Calculated properties

## Ti2AlC(0001) (P63/mmc)/HfO2(001) (P42/nmc) Schottky contact
r²SCAN+rVV10 with HSE06 band edges results
remark: this method failed a lab check: a barrier's change between two metals on one substrate
electron Schottky barrier: 1.20 eV
hole Schottky barrier: 5.10 eV

## SrCN2(01-12) (R-3m)/XeF2(101) (I4/mmm)
r²SCAN+rVV10 with HSE06 band edges results
band offset VBM(SrCN2) − VBM(XeF2): 2.68 eV
band offset CBM(SrCN2) − CBM(XeF2): 3.21 eV

## TaMoN(001) (P4/nmm)/AlSb(100) (F-43m) interface
r²SCAN+rVV10 results
remark: this method failed a lab check: work of separation
ideal work of separation: 1.41 J m-2

## F-43m InP(110) on Fm-3m GeTe(110)
r²SCAN+rVV10 with HSE06 band edges results
band offset VBM(InP) − VBM(GeTe): -1.24 eV
band offset CBM(InP) − CBM(GeTe): -0.140 eV